## NiCl2(10-14), reaction Ni* + 2 Cl* + CNCH3(g) → Ni vacancy + NiCl2(CNCH3)(g) at a top Ni atom (originally bonded to 5 Cl), 1.44 nm² cell
rev-vdW-DF2//r2SCAN+rVV10 results
remark: not checked against measurements; another spin state is close in energy
overall ΔE per removed atom: 1.47 eV

## chlorinated m-HfO₂(-111), Cl areal density 9.2 × 10¹⁴ cm⁻², reaction Hf* + 4 Cl* + NH3(g) → Hf vacancy + HfCl4(NH3)(g) at a top Hf atom (originally bonded to 4 O and 3 Cl), in-plane supercell area: 1.31 nm2
ωB97M-V//r2SCAN+rVV10 results
remark: not checked against measurements; includes the strain of a crowded layer; may include a rearrangement of the surface
overall ΔE per removed atom: 0.69 eV

## bulk solid phase of AlF₃ in R-3c, etch reaction AlF3(s) + 3 H2(g) → AlH3(g) + 3 HF(g)
r2SCAN+rVV10 results
overall ΔE per removed atom: 8.78 eV

## fluorinated wurtzite ZnO (10-10) surface with an F coverage of 11.9 nm⁻², reaction Zn* + 2 F* + Hdmae(g) → Zn vacancy + ZnF(dmae)(g) + HF(g) (dmae = 2-dimethylaminoethoxide) at a top Zn atom (originally bonded to 4 F and 1 O), in-plane supercell area: 1.34 nm2
r2SCAN+rVV10 results
remark: this method missed its lab check on which materials etch; the surface is metastable, as it has a lower form
overall ΔE per removed atom: 2.41 eV

## amorphous AlOF, reaction Al* + 3 F* + 3 Ga(NMe2)3(g) → Al vacancy + Al(NMe2)3(g) + 3 GaF(NMe2)2(g) at a top Al atom (originally bonded to 4 F and 2 O), in a rebuilt form of the surface, 1.39 nm² cell
rev-vdW-DF2//r2SCAN+rVV10 results
remark: r2SCAN+rVV10 missed its lab check on which materials etch; one site of one small amorphous model
overall ΔE per removed atom: 5.61 eV

## fluorinated (010)-oriented beta-phase Ga₂O₃, fluorine areal density 11.6×10¹⁴ cm⁻², reaction Ga* + 3 F* + 2 Ga(NMe2)3(g) → Ga vacancy + 3 GaF(NMe2)2(g) at a top Ga atom (originally bonded to 3 F and 2 O), in-plane supercell area: 1.37 nm2
r2SCAN+rVV10 results
remark: this method missed its lab check on which materials etch; the surface is metastable, as it has a lower form
overall ΔE per removed atom: 4.27 eV

## bulk solid phase of Al₂O₃ in R-3c, etch reaction 1/2 Al2O3(s) + 3 HCl(g) + 2 PMe3(g) → AlCl3(PMe3)2(g) + 1.5 H2O(g)
r2SCAN+rVV10 results
overall ΔE per removed atom: -0.98 eV

## MgCl₂(10-14) surface, reaction Mg* + 2 Cl* + 2 PEt3(g) → Mg vacancy + MgCl2(PEt3)2(g) at a top Mg atom (originally bonded to 5 Cl), in-plane supercell area: 1.56 nm2
RPBE//r2SCAN+rVV10 results
remark: not checked against measurements
overall ΔE per removed atom: 0.52 eV

## bulk solid phase of ScF₃ in Pm-3m, etch reaction ScF3(s) + 2 CO(g) → ScF3(CO)2(g)
ωB97M-V//r2SCAN+rVV10 results
remark: only r2SCAN+rVV10 has a lab check's verdict
overall ΔE per removed atom: 2.77 eV

## β-ZrF4(100) with one added ZrF4 unit, reaction Zr* + 4 F* + 2 Zn(C2H5)2(g) → ZrF2(C2H5)2(g) + 2 ZnF(C2H5)(g) at the added Zr atom (originally bonded to 6 F), 1.54 nm² cell
RPBE//r2SCAN+rVV10 results
remark: r2SCAN+rVV10 missed its lab check on which materials etch
overall ΔE per removed atom: 2.32 eV

## (100) crystal plane of beta-phase ZrF₄, as a surface, reaction Zr* + 4 F* + CF3COOH(g) → Zr vacancy + ZrF3(CF3COO)(g) + HF(g) at a top Zr atom (originally bonded to 6 F), in-plane supercell area: 1.54 nm2
ωB97M-V//r2SCAN+rVV10 results
remark: r2SCAN+rVV10 missed its lab check on which materials etch
overall ΔE per removed atom: 3.75 eV

## GaF3(01-12) at its fivefold site, reaction Ga* + 3 F* + 2 HNMe2(g) → Ga vacancy + GaF(NMe2)2(g) + 2 HF(g) at a top Ga atom (originally bonded to 5 F), 2.01 nm² cell
RPBE//r2SCAN+rVV10 results
remark: r2SCAN+rVV10 missed its lab check on which materials etch
overall ΔE per removed atom: 3.26 eV

## SrF₂(111) surface, reaction Sr* + 2 F* + 2 H2(g) → Sr vacancy + SrH2(g) + 2 HF(g) at a top Sr atom (originally bonded to 7 F), in-plane supercell area: 1.29 nm2
HSE06-D3(BJ)//r2SCAN+rVV10 results
remark: r2SCAN+rVV10 missed its lab check on which materials etch
overall ΔE per removed atom: 10.97 eV

## bulk solid phase of LaF₃ in P-3c1, etch reaction LaF3(s) + 2 CH3COOH(g) → LaF(CH3COO)2(g) + 2 HF(g)
RPBE//r2SCAN+rVV10 results
remark: only r2SCAN+rVV10 has a lab check's verdict
overall ΔE per removed atom: 2.41 eV

## YF3(010), reaction Y* + 3 F* + 3 HNMe2(g) → Y vacancy + Y(NMe2)3(g) + 3 HF(g) at a top Y atom (originally bonded to 8 F), 1.66 nm² cell
rev-vdW-DF2//r2SCAN+rVV10 results
remark: r2SCAN+rVV10 missed its lab check on which materials etch
overall ΔE per removed atom: 9.84 eV

## CuCl₂(001) surface, reaction Cu* + 2 Cl* + N2H4(g) → Cu vacancy + CuCl2(N2H4)(g) at a top Cu atom (originally bonded to 4 Cl), in-plane supercell area: 1.67 nm2
r2SCAN+rVV10 results
remark: not checked against measurements; a lower magnetic state may exist
overall ΔE per removed atom: 2.04 eV